We ran HSE06 on the tantalum-aluminum pair ($\mathrm{Ta_{Hf}}$–$\mathrm{Al_{Hf}}$) in monoclinic hafnium(IV) oxide in P2$_{1}$/c (charge +1, spin 1/2, about C1 symmetry, nucleus: O with 3 Hf at 2.03 to 2.16 Å, 2.94 Å from the atom with the most spin) (remark: a lower, rearranged state exists) and found that its oxygen-17 hyperfine interaction tensor eigenvalue closest to zero is 0.35 MHz, its ¹⁷O HFC principal value A$_{ii}$ (second largest in magnitude) is 0.61 MHz, its oxygen-17 hyperfine interaction tensor eigenvalue farthest from zero is -11.5 MHz and its core contribution to the ¹⁷O Fermi contact term is 3.21 MHz. We ran HSE06 on the hydrogen-vacancy pair ($\mathrm{H_{i}}$–$\mathrm{V_{Al}}$) in theta-aluminum(III) oxide (charge -1, spin 1/2, on the Al site with 4 O at a mean 1.77 Å, about Cs symmetry, nucleus: O with 4 Al at 1.80 to 2.02 Å, 2.61 Å from the atom with the most spin, mean of 2 alike) and found that its oxygen-17 hyperfine interaction tensor eigenvalue closest to zero is -1.48 MHz, its ¹⁷O HFC principal value A$_{ii}$ (second largest in magnitude) is -1.53 MHz, its oxygen-17 hyperfine interaction tensor eigenvalue farthest from zero is -18.7 MHz and its core contribution to the ¹⁷O Fermi contact term is 4.39 MHz.